Simulation summary

crystal	space group	method	calculated min. direct gap [eV]
KInCl4	I-4, no. 82	r²SCAN	4.243